Simulation summary

We ran HSE06 on interstitial H near the interface of SiO2 on the polar faces of 4H-SiC (a-SiO2 on 4H-SiC(000-1), C face, interface 2, 3.1 Å into the SiO2, neighbours 1 O at q = +1, 1 O at q = -1) (remark: one site in one model; its rebonding leaves an atom further out short of a bond; the H stays a proton, with its electrons on the stack's own atoms; this method missed its lab check) and found that its ε(+1/0) − E_VBM, 4H-SiC is 0.19 eV, its +1/0 defect level measured down from the conduction-band bottom of 4H-SiC is 2.95 eV, its +1/0 trap level above the valence band edge of amorphous SiO2 is 2.42 eV, its CTL (+1/0) depth below the a-SiO2 CBM is 5.05 eV, its ε(0/-1) − E_VBM, 4H-SiC is 1.93 eV and its 0/-1 defect level measured down from the conduction-band bottom of 4H-SiC is 1.20 eV.